Relaxed structures from a DFT study of Zr substituting for Al at the Σ3 (111)[1-10] symmetric tilt grain boundary in CsCl-type RhAl

They can include metastable forms and reference structures, such as a clean host or a free molecule. Learned potentials proposed many of the starting structures, and made any amorphous part.

A periodic cell (Al63Rh64Zr), relaxed in r2SCAN:
128
Lattice="11.9142 0 0 0 11.9142 0 0 0 11.9142" pbc="T T T"
Rh 5.961 5.955 0.001
Rh 8.934 5.956 0.002
Rh 5.961 8.928 0.001
Rh 8.933 8.928 0.001
Zr 1.49 1.484 1.491
Al 4.509 1.485 1.491
Al 7.447 1.484 1.491
Al 10.384 1.484 1.491
Al 1.49 4.503 1.491
Al 4.478 4.472 1.491
Al 7.447 4.464 1.491
Al 10.416 4.472 1.491
Al 1.49 7.441 1.491
Al 4.47 7.441 1.491
Al 7.447 7.441 1.491
Al 10.424 7.442 1.491
Al 1.49 10.38 1.492
Al 4.478 10.411 1.491
Al 7.447 10.419 1.492
Al 10.416 10.411 1.492
Rh 3.018 3.011 3.019
Rh 5.967 2.979 2.985
Rh 8.928 2.978 2.985
Rh 11.877 3.011 3.019
Rh 2.984 5.96 2.985
Rh 5.961 5.955 2.981
Rh 8.933 5.955 2.981
Rh 11.91 5.96 2.985
Rh 2.984 8.922 2.985
Rh 5.96 8.927 2.981
Rh 8.933 8.928 2.981
Rh 11.911 8.921 2.985
Rh 3.018 11.871 3.019
Rh 5.966 11.905 2.985
Rh 8.927 11.905 2.986
Rh 11.876 11.871 3.02
Al 1.49 1.484 4.511
Al 4.478 1.484 4.48
Al 7.447 1.484 4.471
Al 10.416 1.484 4.48
Al 1.49 4.472 4.48
Al 4.487 4.481 4.489
Al 7.447 4.466 4.473
Al 10.407 4.481 4.489
Al 1.49 7.441 4.472
Al 4.472 7.441 4.474
Al 7.447 7.442 4.469
Al 10.422 7.441 4.473
Al 1.49 10.411 4.479
Al 4.487 10.402 4.488
Al 7.447 10.417 4.473
Al 10.407 10.402 4.488
Rh 2.984 2.978 5.967
Rh 5.961 2.974 5.962
Rh 8.933 2.974 5.962
Rh 11.91 2.978 5.967
Rh 0 5.955 5.962
Rh 2.98 5.955 5.962
Rh 5.961 5.956 5.963
Rh 8.933 5.956 5.963
Rh 0 8.928 5.962
Rh 2.98 8.928 5.962
Rh 5.961 8.927 5.963
Rh 8.933 8.927 5.963
Rh 2.984 11.905 5.968
Rh 5.961 11.908 5.962
Rh 8.933 11.908 5.962
Rh 11.91 11.904 5.968
Al 1.49 1.484 7.448
Al 4.47 1.484 7.448
Al 7.447 1.484 7.448
Al 10.424 1.484 7.448
Al 1.49 4.464 7.448
Al 4.472 4.466 7.448
Al 7.447 4.462 7.448
Al 10.422 4.466 7.449
Al 1.49 7.441 7.448
Al 4.468 7.442 7.448
Al 7.447 7.441 7.448
Al 10.426 7.441 7.448
Al 1.49 10.419 7.448
Al 4.472 10.417 7.448
Al 7.447 10.421 7.448
Al 10.422 10.417 7.449
Rh 2.984 2.979 8.929
Rh 5.961 2.974 8.934
Rh 8.933 2.974 8.934
Rh 11.91 2.978 8.929
Rh 0 5.955 8.935
Rh 2.98 5.955 8.935
Rh 5.961 5.956 8.934
Rh 8.932 5.956 8.934
Rh 0 8.928 8.935
Rh 2.98 8.928 8.935
Rh 5.961 8.927 8.934
Rh 8.932 8.927 8.934
Rh 2.984 11.905 8.929
Rh 5.96 11.909 8.935
Rh 8.933 11.909 8.935
Rh 11.91 11.905 8.929
Al 1.49 1.484 10.386
Al 4.478 1.484 10.417
Al 7.447 1.485 10.425
Al 10.415 1.485 10.417
Al 1.49 4.472 10.417
Al 4.487 4.481 10.409
Al 7.447 4.466 10.424
Al 10.407 4.481 10.408
Al 1.49 7.442 10.425
Al 4.472 7.441 10.424
Al 7.447 7.441 10.428
Al 10.422 7.442 10.423
Al 1.49 10.411 10.417
Al 4.487 10.402 10.408
Al 7.447 10.417 10.424
Al 10.407 10.402 10.408
Rh 3.017 3.011 11.877
Rh 5.966 2.978 11.911
Rh 8.928 2.978 11.911
Rh 11.876 3.012 11.878
Rh 2.983 5.961 11.912
Rh 11.91 5.961 11.911
Rh 2.984 8.922 11.912
Rh 11.91 8.922 11.912
Rh 3.017 11.871 11.878
Rh 5.966 11.904 11.911
Rh 8.927 11.904 11.911
Rh 11.876 11.872 11.878

A periodic cell (Al55Rh56Zr), relaxed in r2SCAN with the first 20 atoms held:
112
Lattice="8.4246 0 0 4.2123 7.2959 0 0 0 24.8671" pbc="T T T"
Rh 2.106 1.216 0
Rh 6.318 1.216 0
Rh 4.212 4.864 0
Rh 8.425 4.864 0
Al 0 0 1.223
Al 4.212 0 1.223
Al 2.106 3.648 1.223
Al 6.318 3.648 1.223
Rh 4.212 2.432 1.934
Rh 8.425 2.432 1.934
Rh 6.318 6.08 1.934
Rh 10.531 6.08 1.934
Rh 4.212 2.432 22.933
Rh 8.425 2.432 22.933
Rh 6.318 6.08 22.933
Rh 10.531 6.08 22.933
Al 0 0 23.644
Al 4.212 0 23.644
Al 2.106 3.648 23.644
Al 6.318 3.648 23.644
Al 2.105 1.215 2.702
Al 6.319 1.215 2.702
Al 4.212 4.864 2.703
Al 8.425 4.863 2.7
Rh 6.32 3.648 3.672
Rh 10.529 3.648 3.672
Rh 4.212 7.295 3.67
Rh 8.425 7.293 3.672
Al 4.212 2.431 4.454
Al 8.425 2.43 4.469
Al 6.318 6.079 4.47
Al 10.532 6.079 4.469
Rh 2.105 1.213 5.344
Rh 6.32 1.213 5.344
Rh 4.212 4.865 5.344
Rh 8.424 4.862 5.346
Al 2.107 3.644 6.204
Al 6.317 3.644 6.204
Al 4.212 7.293 6.206
Al 8.424 7.294 6.205
Rh 4.212 2.429 7.031
Rh 8.425 2.424 7.058
Rh 6.315 6.078 7.059
Rh 10.534 6.078 7.058
Al 2.09 1.202 7.935
Al 6.334 1.202 7.935
Al 4.212 4.879 7.935
Al 8.424 4.859 7.906
Rh 6.362 3.668 8.749
Rh 10.487 3.668 8.749
Rh 8.424 7.241 8.751
Rh 4.212 7.292 8.759
Al 8.424 2.421 9.719
Al 6.313 6.077 9.719
Al 10.536 6.077 9.719
Zr 4.212 2.426 9.759
Rh 2.058 1.183 10.544
Rh 6.366 1.183 10.544
Rh 4.213 4.913 10.542
Rh 8.425 4.858 10.476
Al 6.383 3.681 11.252
Al 10.466 3.681 11.252
Al 8.424 7.216 11.252
Al 4.212 7.29 11.251
Rh 4.212 2.427 12.509
Rh 8.425 2.438 12.471
Rh 6.326 6.072 12.471
Rh 10.523 6.072 12.471
Al 2.109 3.638 13.695
Al 6.315 3.638 13.694
Al 4.212 7.288 13.689
Al 8.425 7.292 13.695
Rh 2.107 1.21 14.396
Rh 6.317 1.21 14.396
Rh 4.212 4.854 14.396
Rh 8.424 4.857 14.401
Al 4.212 2.425 15.198
Al 8.424 2.425 15.17
Al 6.318 6.073 15.17
Al 10.53 6.073 15.17
Rh 2.106 3.642 16.139
Rh 6.319 3.642 16.139
Rh 4.212 7.29 16.134
Rh 8.424 7.289 16.139
Al 2.105 1.21 16.936
Al 6.319 1.21 16.936
Al 4.212 4.859 16.936
Al 8.425 4.858 16.937
Rh 4.212 2.427 17.816
Rh 8.424 2.426 17.811
Rh 6.318 6.075 17.811
Rh 10.531 6.075 17.811
Al 2.106 3.644 18.668
Al 6.319 3.644 18.668
Al 4.212 7.292 18.667
Al 8.424 7.292 18.668
Rh 2.106 1.214 19.522
Rh 6.319 1.213 19.523
Rh 4.212 4.861 19.522
Rh 8.425 4.861 19.522
Al 4.212 2.43 20.401
Al 8.425 2.43 20.398
Al 6.318 6.078 20.398
Al 10.531 6.078 20.398
Rh 2.106 3.647 21.197
Rh 6.319 3.647 21.197
Rh 4.212 7.295 21.197
Rh 8.424 7.294 21.197
Al 2.106 1.215 22.164
Al 6.319 1.215 22.165
Al 4.212 4.864 22.164
Al 8.425 4.864 22.164

A periodic cell (Al55Rh56Zr), relaxed in r2SCAN with the first 20 atoms held:
112
Lattice="8.4246 0 0 4.2123 7.2959 0 0 0 24.8671" pbc="T T T"
Rh 2.106 1.216 0
Rh 6.318 1.216 0
Rh 4.212 4.864 0
Rh 8.425 4.864 0
Al 0 0 1.223
Al 4.212 0 1.223
Al 2.106 3.648 1.223
Al 6.318 3.648 1.223
Rh 4.212 2.432 1.934
Rh 8.425 2.432 1.934
Rh 6.318 6.08 1.934
Rh 10.531 6.08 1.934
Rh 4.212 2.432 22.933
Rh 8.425 2.432 22.933
Rh 6.318 6.08 22.933
Rh 10.531 6.08 22.933
Al 0 0 23.644
Al 4.212 0 23.644
Al 2.106 3.648 23.644
Al 6.318 3.648 23.644
Al 2.106 1.216 2.7
Al 6.318 1.216 2.701
Al 4.212 4.863 2.7
Al 8.424 4.864 2.699
Rh 2.106 3.648 3.667
Rh 6.319 3.647 3.667
Rh 4.213 7.295 3.665
Rh 8.425 7.295 3.667
Al 4.213 2.43 4.464
Al 8.425 2.431 4.463
Al 6.319 6.078 4.462
Al 10.53 6.079 4.463
Rh 2.107 1.215 5.339
Rh 6.318 1.215 5.339
Rh 4.213 4.861 5.339
Rh 8.425 4.863 5.338
Al 2.107 3.645 6.195
Al 6.319 3.645 6.195
Al 4.213 7.294 6.183
Al 8.425 7.294 6.194
Rh 8.425 2.429 7.042
Rh 6.319 6.076 7.042
Rh 10.532 6.076 7.042
Rh 4.213 2.429 7.052
Al 2.107 1.212 7.915
Al 6.319 1.211 7.915
Al 4.213 4.86 7.917
Al 8.425 4.859 7.92
Rh 6.325 3.646 8.725
Rh 10.526 3.646 8.726
Rh 4.213 7.293 8.717
Rh 8.425 7.284 8.725
Al 4.213 2.427 9.665
Al 8.425 2.459 9.672
Al 6.346 6.058 9.672
Al 10.505 6.058 9.672
Rh 2.147 1.233 10.446
Rh 6.279 1.233 10.446
Rh 4.213 4.812 10.448
Rh 8.425 4.859 10.481
Al 2.106 3.643 11.208
Al 6.319 3.643 11.208
Al 8.425 7.291 11.208
Zr 4.214 7.292 11.335
Rh 4.213 2.428 12.426
Rh 8.424 2.531 12.437
Rh 6.407 6.027 12.438
Rh 10.444 6.027 12.439
Al 2.104 3.642 13.668
Al 6.321 3.642 13.668
Al 8.424 7.286 13.668
Al 4.211 7.286 13.885
Rh 2.1 1.206 14.388
Rh 6.323 1.206 14.387
Rh 4.212 4.861 14.389
Rh 8.425 4.857 14.443
Al 4.212 2.424 15.155
Al 8.424 2.443 15.181
Al 6.334 6.064 15.182
Al 10.515 6.064 15.182
Rh 4.212 0.003 16.135
Rh 2.114 3.637 16.135
Rh 6.311 3.637 16.135
Rh 4.212 7.29 16.217
Al 2.114 1.215 16.941
Al 6.31 1.215 16.941
Al 4.212 4.849 16.941
Al 8.425 4.858 16.951
Rh 4.212 2.427 17.817
Rh 8.424 2.43 17.823
Rh 6.321 6.073 17.823
Rh 10.528 6.073 17.823
Al 2.106 3.644 18.669
Al 6.319 3.644 18.669
Al 4.212 7.292 18.706
Al 8.424 7.292 18.669
Rh 2.108 1.214 19.526
Rh 6.317 1.214 19.527
Rh 4.212 4.86 19.527
Rh 8.424 4.862 19.528
Al 4.212 2.43 20.401
Al 8.424 2.431 20.403
Al 6.319 6.077 20.403
Al 10.529 6.077 20.404
Rh 2.106 3.647 21.199
Rh 6.318 3.647 21.199
Rh 4.212 7.295 21.206
Rh 8.424 7.295 21.199
Al 2.107 1.216 22.165
Al 6.317 1.216 22.166
Al 4.212 4.863 22.166
Al 8.425 4.864 22.167

A slab (Al55Rh56Zr), relaxed in r2SCAN with the first 20 atoms held:
112
Lattice="8.4246 0 0 4.2123 7.2959 0 0 0 36.31" pbc="T T F"
Rh 4.208 2.438 16.63
Rh 8.42 2.438 16.63
Rh 6.314 6.086 16.63
Rh 10.526 6.086 16.63
Al 4.208 0.006 17.323
Al 8.421 0.006 17.323
Al 6.314 3.654 17.323
Al 10.527 3.654 17.323
Rh 2.102 1.222 18.542
Rh 6.314 1.222 18.542
Rh 4.208 4.87 18.542
Rh 8.42 4.87 18.542
Al 4.208 0.006 19.759
Al 8.421 0.006 19.759
Al 6.314 3.654 19.759
Al 10.527 3.654 19.759
Rh 4.208 2.438 20.448
Rh 8.42 2.438 20.448
Rh 6.314 6.086 20.448
Rh 10.526 6.086 20.448
Rh 4.208 2.438 6.501
Rh 8.42 2.438 6.501
Rh 6.314 6.085 6.501
Rh 10.526 6.085 6.501
Al 4.208 0.007 7.135
Al 8.42 0.007 7.135
Al 6.314 3.654 7.135
Al 10.526 3.654 7.135
Rh 2.102 1.222 8.092
Rh 6.314 1.222 8.092
Rh 4.208 4.87 8.092
Rh 8.42 4.87 8.092
Al 4.208 2.438 8.888
Al 8.42 2.438 8.888
Al 6.314 6.086 8.888
Al 10.526 6.086 8.888
Rh 4.208 0.006 9.8
Rh 8.42 0.006 9.8
Rh 6.314 3.654 9.8
Rh 10.526 3.654 9.8
Al 2.102 1.221 10.591
Al 6.314 1.221 10.591
Al 4.208 4.869 10.591
Al 8.42 4.869 10.591
Rh 4.208 2.438 11.5
Rh 8.42 2.438 11.5
Rh 6.314 6.086 11.5
Rh 10.526 6.086 11.5
Al 4.208 0.005 12.32
Al 8.42 0.005 12.32
Al 6.314 3.653 12.32
Al 10.526 3.653 12.32
Rh 2.102 1.222 13.199
Rh 6.314 1.222 13.199
Rh 4.208 4.87 13.199
Rh 8.42 4.87 13.199
Al 4.208 2.437 14.073
Al 8.42 2.437 14.073
Al 6.314 6.085 14.073
Al 10.526 6.085 14.073
Rh 4.208 0.005 14.877
Rh 8.42 0.005 14.877
Rh 6.314 3.653 14.877
Rh 10.526 3.653 14.877
Al 2.102 1.222 15.833
Al 6.314 1.222 15.833
Al 4.208 4.87 15.833
Al 8.42 4.87 15.833
Al 2.101 1.222 21.245
Al 6.314 1.222 21.245
Al 4.208 4.87 21.245
Al 8.42 4.87 21.245
Rh 4.208 0.003 22.204
Rh 8.42 0.005 22.203
Rh 6.316 3.655 22.204
Rh 10.524 3.655 22.204
Al 4.208 2.437 23.011
Al 8.42 2.437 23.009
Al 6.314 6.086 23.009
Al 10.526 6.086 23.009
Rh 2.101 1.221 23.878
Rh 6.314 1.221 23.878
Rh 4.208 4.869 23.878
Rh 8.42 4.869 23.89
Al 4.208 0.007 24.752
Al 8.42 0.005 24.758
Al 6.312 3.651 24.752
Al 10.528 3.651 24.752
Rh 4.208 2.437 25.59
Rh 8.42 2.427 25.589
Rh 6.306 6.089 25.589
Rh 10.535 6.089 25.589
Al 2.101 1.22 26.468
Al 6.314 1.22 26.468
Al 4.208 4.869 26.468
Al 8.42 4.868 26.489
Rh 4.208 0.008 27.259
Rh 8.42 0.005 27.331
Rh 6.311 3.651 27.26
Rh 10.529 3.651 27.26
Al 4.208 2.436 28.312
Al 8.42 2.461 28.291
Al 6.334 6.072 28.29
Al 10.506 6.072 28.29
Rh 2.089 1.213 28.974
Rh 6.327 1.213 28.974
Rh 4.208 4.883 28.975
Rh 8.42 4.869 28.995
Al 4.208 0.008 29.825
Al 2.108 3.647 29.825
Al 6.308 3.647 29.825
Zr 8.42 0.003 30.067

A slab (Al55Rh56Zr), relaxed in r2SCAN with the first 20 atoms held:
112
Lattice="8.4246 0 0 4.2123 7.2959 0 0 0 36.31" pbc="T T F"
Rh 4.208 2.438 16.63
Rh 8.42 2.438 16.63
Rh 6.314 6.086 16.63
Rh 10.526 6.086 16.63
Al 4.208 0.006 17.323
Al 8.421 0.006 17.323
Al 6.314 3.654 17.323
Al 10.527 3.654 17.323
Rh 2.102 1.222 18.542
Rh 6.314 1.222 18.542
Rh 4.208 4.87 18.542
Rh 8.42 4.87 18.542
Al 4.208 0.006 19.759
Al 8.421 0.006 19.759
Al 6.314 3.654 19.759
Al 10.527 3.654 19.759
Rh 4.208 2.438 20.448
Rh 8.42 2.438 20.448
Rh 6.314 6.086 20.448
Rh 10.526 6.086 20.448
Rh 8.419 2.566 6.449
Rh 6.424 6.021 6.449
Rh 10.415 6.021 6.449
Rh 4.207 2.438 6.507
Zr 8.419 0.006 6.882
Al 4.207 0.036 7.138
Al 2.127 3.639 7.139
Al 6.287 3.639 7.139
Rh 2.111 1.227 8.069
Rh 6.303 1.228 8.069
Rh 4.207 4.858 8.07
Rh 8.42 4.869 8.137
Al 4.207 2.437 8.91
Al 8.42 2.434 8.878
Al 6.31 6.087 8.877
Al 10.529 6.087 8.878
Rh 4.207 0.007 9.798
Rh 8.42 0.006 9.772
Rh 6.312 3.652 9.798
Rh 10.527 3.652 9.798
Al 2.1 1.22 10.594
Al 6.314 1.22 10.594
Al 4.207 4.87 10.594
Al 8.42 4.869 10.611
Rh 4.207 2.437 11.5
Rh 8.42 2.432 11.495
Rh 6.309 6.088 11.495
Rh 10.53 6.088 11.495
Al 4.207 0.005 12.321
Al 8.42 0.005 12.318
Al 6.313 3.653 12.321
Al 10.527 3.653 12.321
Rh 2.101 1.221 13.199
Rh 6.314 1.221 13.199
Rh 4.207 4.87 13.198
Rh 8.42 4.869 13.196
Al 4.208 2.437 14.076
Al 8.42 2.436 14.074
Al 6.313 6.085 14.074
Al 10.526 6.085 14.074
Rh 4.208 0.005 14.876
Rh 8.42 0.005 14.876
Rh 6.314 3.654 14.877
Rh 10.526 3.654 14.877
Al 2.101 1.222 15.835
Al 6.314 1.222 15.835
Al 4.208 4.87 15.835
Al 8.42 4.87 15.836
Al 2.102 1.222 21.247
Al 6.314 1.222 21.247
Al 4.208 4.87 21.247
Al 8.42 4.87 21.248
Rh 4.208 0.005 22.202
Rh 8.42 0.005 22.202
Rh 6.314 3.653 22.202
Rh 10.526 3.653 22.202
Al 4.208 2.438 23.013
Al 8.42 2.438 23.013
Al 6.314 6.085 23.013
Al 10.526 6.085 23.013
Rh 2.102 1.222 23.878
Rh 6.314 1.222 23.878
Rh 4.208 4.87 23.878
Rh 8.42 4.87 23.878
Al 4.208 0.006 24.754
Al 8.42 0.006 24.754
Al 6.314 3.654 24.754
Al 10.526 3.654 24.754
Rh 4.208 2.438 25.588
Rh 8.42 2.438 25.588
Rh 6.314 6.086 25.588
Rh 10.526 6.086 25.588
Al 2.102 1.222 26.476
Al 6.314 1.222 26.476
Al 4.208 4.87 26.476
Al 8.42 4.87 26.476
Rh 4.208 0.007 27.26
Rh 8.42 0.007 27.26
Rh 6.314 3.655 27.26
Rh 10.526 3.655 27.26
Al 4.208 2.439 28.317
Al 8.42 2.439 28.317
Al 6.314 6.087 28.317
Al 10.526 6.087 28.317
Rh 2.102 1.223 28.96
Rh 6.314 1.223 28.96
Rh 4.208 4.871 28.96
Rh 8.42 4.871 28.96
Al 4.208 0.006 29.819
Al 8.42 0.006 29.818
Al 6.314 3.654 29.819
Al 10.526 3.654 29.819

A slab (Al55Rh56Zr), relaxed in r2SCAN with the first 20 atoms held:
112
Lattice="8.4246 0 0 4.2123 7.2959 0 0 0 36.31" pbc="T T F"
Rh 4.208 2.438 16.63
Rh 8.42 2.438 16.63
Rh 6.314 6.086 16.63
Rh 10.526 6.086 16.63
Al 4.208 0.006 17.323
Al 8.421 0.006 17.323
Al 6.314 3.654 17.323
Al 10.527 3.654 17.323
Rh 2.102 1.222 18.542
Rh 6.314 1.222 18.542
Rh 4.208 4.87 18.542
Rh 8.42 4.87 18.542
Al 4.208 0.006 19.759
Al 8.421 0.006 19.759
Al 6.314 3.654 19.759
Al 10.527 3.654 19.759
Rh 4.208 2.438 20.448
Rh 8.42 2.438 20.448
Rh 6.314 6.086 20.448
Rh 10.526 6.086 20.448
Rh 4.207 2.438 6.501
Rh 8.419 2.438 6.501
Rh 6.313 6.085 6.501
Rh 10.525 6.085 6.501
Al 4.207 0.007 7.135
Al 8.419 0.006 7.135
Al 6.313 3.654 7.135
Al 10.525 3.654 7.135
Rh 2.101 1.222 8.092
Rh 6.313 1.222 8.092
Rh 4.207 4.87 8.092
Rh 8.419 4.87 8.092
Al 4.207 2.438 8.888
Al 8.419 2.438 8.888
Al 6.313 6.086 8.888
Al 10.525 6.086 8.888
Rh 4.207 0.006 9.8
Rh 8.419 0.006 9.8
Rh 6.313 3.654 9.8
Rh 10.525 3.654 9.8
Al 2.101 1.221 10.591
Al 6.313 1.221 10.591
Al 4.207 4.869 10.592
Al 8.419 4.869 10.591
Rh 4.207 2.438 11.5
Rh 8.419 2.438 11.5
Rh 6.313 6.086 11.5
Rh 10.526 6.086 11.5
Al 4.207 0.005 12.32
Al 8.42 0.005 12.32
Al 6.314 3.653 12.32
Al 10.526 3.653 12.32
Rh 2.101 1.222 13.199
Rh 6.313 1.222 13.199
Rh 4.207 4.87 13.199
Rh 8.42 4.87 13.199
Al 4.207 2.437 14.073
Al 8.42 2.437 14.073
Al 6.314 6.085 14.073
Al 10.526 6.085 14.073
Rh 4.207 0.005 14.877
Rh 8.42 0.005 14.877
Rh 6.314 3.654 14.877
Rh 10.526 3.653 14.877
Al 2.102 1.222 15.833
Al 6.314 1.222 15.833
Al 4.208 4.87 15.833
Al 8.42 4.87 15.833
Al 2.102 1.222 21.248
Al 6.314 1.222 21.248
Al 4.208 4.869 21.247
Al 8.42 4.869 21.245
Rh 4.208 0.004 22.202
Rh 8.42 0.005 22.202
Rh 6.314 3.652 22.202
Rh 10.526 3.652 22.202
Al 4.208 2.436 23.01
Al 8.42 2.436 23.011
Al 6.314 6.084 23.011
Al 10.526 6.084 23.011
Rh 2.102 1.219 23.878
Rh 6.314 1.219 23.878
Rh 4.208 4.868 23.877
Rh 8.42 4.868 23.873
Al 4.208 0.01 24.759
Al 8.42 0.003 24.76
Al 2.108 3.647 24.759
Al 6.308 3.647 24.759
Rh 4.208 2.434 25.594
Rh 8.42 2.432 25.58
Rh 6.313 6.083 25.579
Rh 10.528 6.083 25.579
Al 8.42 4.865 26.447
Al 2.103 1.218 26.494
Al 6.313 1.218 26.494
Al 4.208 4.865 26.494
Rh 8.42 0.001 27.274
Rh 6.346 3.668 27.274
Rh 10.494 3.668 27.274
Rh 8.42 7.26 27.276
Al 8.42 2.439 28.29
Al 6.318 6.078 28.289
Al 10.522 6.078 28.289
Zr 4.208 2.434 28.522
Rh 2.02 1.171 29.019
Rh 6.396 1.171 29.019
Rh 8.42 4.866 28.957
Rh 4.208 4.959 29.02
Al 8.42 0.002 29.913
Al 6.425 3.71 29.902
Al 10.415 3.71 29.902
Al 8.42 7.171 29.901

A slab (Al55Rh56Zr), relaxed in r2SCAN with the first 20 atoms held:
112
Lattice="8.4246 0 0 4.2123 7.2959 0 0 0 36.31" pbc="T T F"
Rh 4.208 2.438 16.63
Rh 8.42 2.438 16.63
Rh 6.314 6.086 16.63
Rh 10.526 6.086 16.63
Al 4.208 0.006 17.323
Al 8.421 0.006 17.323
Al 6.314 3.654 17.323
Al 10.527 3.654 17.323
Rh 2.102 1.222 18.542
Rh 6.314 1.222 18.542
Rh 4.208 4.87 18.542
Rh 8.42 4.87 18.542
Al 4.208 0.006 19.759
Al 8.421 0.006 19.759
Al 6.314 3.654 19.759
Al 10.527 3.654 19.759
Rh 4.208 2.438 20.448
Rh 8.42 2.438 20.448
Rh 6.314 6.086 20.448
Rh 10.526 6.086 20.448
Rh 4.208 2.439 6.339
Rh 8.42 2.44 6.445
Rh 6.315 6.086 6.445
Rh 10.525 6.086 6.445
Al 8.42 0.007 7.007
Al 6.34 3.67 7.039
Al 10.5 3.67 7.039
Al 8.42 7.272 7.04
Rh 2.04 1.186 8.021
Rh 6.376 1.186 8.02
Rh 4.208 4.942 8.02
Rh 8.42 4.87 8.067
Zr 4.208 2.438 8.774
Al 8.42 2.446 8.853
Al 6.321 6.082 8.853
Al 10.519 6.082 8.854
Rh 8.42 0.006 9.778
Rh 6.358 3.679 9.789
Rh 10.482 3.679 9.789
Rh 8.42 7.251 9.79
Al 2.085 1.212 10.584
Al 6.33 1.212 10.584
Al 4.208 4.888 10.584
Al 8.42 4.869 10.608
Rh 4.208 2.437 11.531
Rh 8.42 2.435 11.495
Rh 6.312 6.087 11.495
Rh 10.528 6.087 11.495
Al 4.208 0.005 12.319
Al 8.42 0.005 12.313
Al 6.314 3.653 12.319
Al 10.527 3.653 12.319
Rh 2.1 1.22 13.199
Rh 6.316 1.22 13.199
Rh 4.208 4.872 13.2
Rh 8.42 4.87 13.199
Al 4.208 2.437 14.088
Al 8.42 2.436 14.072
Al 6.313 6.086 14.072
Al 10.528 6.086 14.072
Rh 4.208 0.004 14.877
Rh 8.42 0.005 14.877
Rh 6.315 3.654 14.876
Rh 10.525 3.654 14.877
Al 2.101 1.221 15.834
Al 6.315 1.221 15.834
Al 4.208 4.871 15.834
Al 8.42 4.869 15.836
Al 2.102 1.222 21.247
Al 6.314 1.222 21.247
Al 4.208 4.87 21.247
Al 8.42 4.87 21.248
Rh 4.208 0.005 22.202
Rh 8.42 0.005 22.201
Rh 6.314 3.653 22.202
Rh 10.526 3.653 22.202
Al 4.208 2.438 23.013
Al 8.42 2.438 23.013
Al 6.314 6.085 23.013
Al 10.526 6.085 23.013
Rh 2.102 1.222 23.877
Rh 6.314 1.222 23.877
Rh 4.208 4.87 23.877
Rh 8.42 4.87 23.878
Al 4.208 0.006 24.753
Al 8.42 0.006 24.753
Al 6.314 3.654 24.753
Al 10.526 3.654 24.753
Rh 4.208 2.438 25.588
Rh 8.42 2.438 25.588
Rh 6.314 6.086 25.588
Rh 10.526 6.086 25.588
Al 2.102 1.222 26.476
Al 6.314 1.222 26.476
Al 4.208 4.87 26.476
Al 8.42 4.87 26.476
Rh 4.208 0.007 27.26
Rh 8.42 0.007 27.26
Rh 6.314 3.655 27.26
Rh 10.526 3.655 27.26
Al 4.208 2.439 28.317
Al 8.42 2.439 28.317
Al 6.314 6.087 28.317
Al 10.526 6.087 28.317
Rh 2.102 1.223 28.96
Rh 6.314 1.223 28.96
Rh 4.208 4.871 28.96
Rh 8.42 4.871 28.96
Al 4.208 0.006 29.818
Al 8.42 0.006 29.818
Al 6.314 3.654 29.818
Al 10.526 3.654 29.818
